Calculated properties

amorphous Al2O3 with 7.2 F per nm², ligand transfer F* + SiCl2(CH3)2 → Cl* + SiFCl(CH3)2, which hands Cl to a top Al atom (originally bonded to 2 O and 2 F), 1.11 nm² cell; r2SCAN+rVV10 (remark: not checked against measurements; one patch of a glass that a learned potential made; the surface is metastable, as it has a lower form); energy of the lowest-energy bound state located relative to the separated reactants -1.26 eV; reaction energy from the most strongly bound state found to the separated products 1.02 eV
(1̄11) surface of β-ZrF₄, ligand transfer F* + Ga(CH3)3 → CH3* + GaF(CH3)2, which hands CH3 to a top Zr atom (originally bonded to 6 F), 1.80 nm² cell; HSE06-D3(BJ)//r2SCAN+rVV10 (remark: not checked against measurements); energy of the lowest-energy bound state located relative to the separated reactants -0.76 eV; reaction energy from the most strongly bound state found to the separated products 1.85 eV